Calculated properties

Calculations on an Al atom (in C2H6Al; bonded to 2 C, and to 2 O of the surface) of the adsorbed product of the step O-H* + AlMe3 → O-AlMe2* + CH4 on amorphous Al2O3 with 7.2 OH per nm² (coverage 0.90 per nm²) with PBEsol ΔSCF on r2SCAN+rVV10 geometries (remark: its lab check passed, but had no case like this; one small patch, and a learned potential made the glass; the surface is metastable, as it has a lower form; the product may have lower forms) yield a XPS chemical shift of Al 2p3/2 from the substrate component of -0.48 eV.
With PBEsol ΔSCF on r2SCAN+rVV10 geometries, we obtain for a surface Al atom (bonded to 3 N, and to O of the adsorbate; level with the adsorbate-free surface's top heavy atom; Al-N 1.78 to 1.90 Å, Al-adsorbate O 1.87 Å; one of 2 alike) beside reacted dicobalt hexacarbonyl tert-butylacetylene (rearranged) on bare AlN(10-10) (coverage 0.59 per nm²) (remark: its lab check passed, but had no case like this; other products may be lower) a XPS chemical shift of Al 2p3/2 from the substrate component of 0.28 eV.
Calculations on an Al atom (bonded to H and 2 C, and to O of the surface) of intact adsorbed AlHMe2 on OH-terminated amorphous HfO2 (6.7 OH nm⁻²) (adsorption density 0.84 nm⁻²) with PBEsol ΔSCF on r2SCAN+rVV10 geometries (remark: not checked against measurements; one small patch, and a learned potential made the glass) yield a core-level Al 2p3/2 binding-energy shift (relative to Al bonded to H and 2 C in gaseous AlHMe2) of -2.85 eV.